Computed values

Within MACE-MPA-0 (machine-learned potential), V2H (divanadium hydride) (space group #141) (-1% biaxial strain in the (001) plane) is found to have a mean atomic volume of 9.7 A^3/atom.